DFT results

Crystal & Case & Method & Remark & Isotropic component of the ¹⁷⁷Hf hyperfine tensor [MHz] & ¹⁷⁷Hf anisotropic hyperfine parameter b (A∥ = a + 2b) [MHz] \\
\hline
monoclinic HfO$_{2}$ & Ti$_{\mathrm{Hf}}$–F$_{\mathrm{i}}$ pair, charge -2, spin 1/2, about C1 symmetry, nucleus: Hf with 7 O at 2.02 to 2.27 Å, 3.34 Å from the atom with the most spin & PBEsol on HSE06 geometries & hardly checked against measurements for such a metal; the isotropic part lacks core polarization & 3.29 & -0.18 \\